Computed values

With DFT (r2SCAN), we obtain for Ba3Al2P4 (Pnma) a largest principal effective mass of holes of 1.99 m_e, an energy separation between the highest and second-highest valence bands at the VBM k-point of 0.13 eV, a minimum splitting between the top two valence bands near the VBM of 0.00 eV and an absolute VBM offset between spin channels of 0.00 eV.
With DFT (r2SCAN), we obtain for Mg8Ge8As12P3N (C2) a largest principal effective mass of holes of 1.21 m_e, an energy separation between the highest and second-highest valence bands at the VBM k-point of 0.18 eV, a minimum splitting between the top two valence bands near the VBM of 0.10 eV and an absolute VBM offset between spin channels of 0.00 eV.
With DFT (r2SCAN), we obtain for tetragonal In2S3 (remark: or more) a largest principal effective mass of holes of 50 m_e.
With DFT (r2SCAN), we obtain for NaTbO2 (I41/amd) (remark: or more) a largest principal effective mass of holes of 50 m_e.